Computed values

r2SCAN gives Ta₇Cr₆ (R3̄m) a ρ of 13.2 g/cm³. r2SCAN gives Ti₆GaAl₅ (P2/m) a ρ of 4.25 g/cm³.